Simulation summary

[GGA-PBEsol] delafossite ScCuO2 (R-3m), ε_biax = +3% in the (10-10) plane: relative change in the (10-10) interplanar spacing = -2.380 %